Simulation summary

According to MACE-MPA-0 (machine-learned potential), a neutral palladium antisite on the tin site (Pd_Sn) in Sn₂Pd₁₃ (P1̄, no. 2) (30-atom supercell, Pd-rich conditions) has an E_f of 0.0 eV. According to LDA, a neutral chromium vacancy (V_Cr) (site 1 of 2) in Cr₂YSrO₈ (I4̄m2, no. 119) (periodic cell with 36 atoms) has a D(E) averaged from about 0.4 eV below to about 0.4 eV above EF of 0.217 states/eV per atom, a spin polarization near the Fermi level of -47.08 %, a net spin magnetisation per cell of 1.458 μB and a largest local spin magnetic moment μ_spin of 0.554 μB. At the PBEsol level, a (112̄0)-oriented surface of GaPt₂Mg₄Si (P6̄m2, no. 187) (4.3 Å thick film) shows a WF of 4.0 eV. According to r²SCAN+SOC, a (112̄0)-oriented surface of Y₃N₂ (R3̄m, no. 166) (5.2 Å thick film) has a D(E) averaged from about 0.2 eV below to about 0.2 eV above EF of 0.765 states/eV per atom. At the MACE-MPA-0 (machine-learned potential) level, Ga₂CuPd₃ (P4/mmm, no. 123) shows an elastic stiffness constant C11 of 133.9 GPa, an elastic stiffness constant C12 of 153.2 GPa, an elastic stiffness constant C13 of 116.7 GPa, an elastic stiffness constant C33 of 198.3 GPa and an elastic stiffness constant C44 of 44.97 GPa. At the HSE06 level, the (001) surface of CsTlF2 (C2/m) (5.4 Å film) shows an average nearest-neighbor distance ⟨dNN⟩ of 2.641 Å, a slab thickness between the outermost nuclei of 3.786 Å and a separation of the closest pair of atoms of 2.472 Å. At the PBEsol level, a (110)-oriented surface of ZnIr₂Sc₃ (P4/mmm, no. 123) (6.7 Å thick film) (remark: doubtful) shows a D(E) averaged from about 0.2 eV below to about 0.2 eV above EF of 0.728 states/eV per atom. According to rMGGAC, a (100)-oriented film of IrPTe (about 10 Å thick, orientation given in the ordered crystal's axes, with selenium in place of the outermost tellurium) has a D(E) averaged from about 0.2 eV below to about 0.2 eV above EF of 0.303 states/eV per atom. At the r²SCAN+D4 level, the (010) surface of AgHgSI (P212121) (11.3 Å film) shows a surface energy per unit area of 0.2 J/m². According to r²SCAN, a neutral cobalt antisite on the boron site (Co_B) in Co₃MnB₂ (Fmm2, no. 42) (periodic cell with 36 atoms) has a D(E) averaged from about 0.4 eV below to about 0.4 eV above EF of 0.592 states/eV per atom, a spin polarization near the Fermi level of -23.31 %, a net spin magnetisation per cell of 41.97 μB and a largest local spin magnetic moment μ_spin of 2.907 μB. According to r²SCAN, a neutral copper antisite on the ruthenium site (Cu_Ru) in CuRuO₄ (Pnc2, no. 30) (relative to the pure elements, supercell of 24 atoms) has an E_f of 3.6 eV. According to r²SCAN, a (101̄1)-oriented surface of ULi₆O₆ (R3̄m, no. 166) (15.5 Å thick film) has an ionization potential of 5.0 eV.